Calculated properties

Q: What does hybrid DFT (HSE06) give for an N dangling bond (backed by two Si) with added H near the interface of SiO2 on Si3N4 (6.6 Å into the a-Si3N4 from interface 2) (remark: one site in one model; a lower structure may be missing; not checked against measurements)?
A: The binding energy with respect to atomic H (positive = exothermic binding), q = +1 → +1 is 3.71 eV, the binding energy with respect to atomic H (positive = exothermic binding), q = 0 → 0 is 4.74 eV, the energy released on binding a free H atom, with the Fermi level at the valence-band maximum of amorphous Si3N4 is 3.71 eV, the energy released on binding a free H atom, with the Fermi level at mid-gap of amorphous Si3N4 is 3.98 eV and the binding energy of H relative to a free H atom (positive if bound), Fermi level at the CBM of amorphous Si3N4 is 1.76 eV.

Task: estimate the hybrid DFT (HSE06) result for model 2 of the a-SiO2/a-InGaZnO4 interface with a nearby O vacancy and added H (0.5 Å into the a-InGaZnO4 from interface 2) (remark: one site in one model; the defect moves or rebonds away from this site; a lower structure may be missing; the passivant doesn't stay bonded at the defect; includes a wider rearrangement of the stack; not checked against measurements).
Answer: energy released on binding a free H atom, with the Fermi level at the valence-band maximum of amorphous InGaZnO4 4.88 eV and energy released on binding a free H atom, with the Fermi level at mid-gap of amorphous InGaZnO4 3.57 eV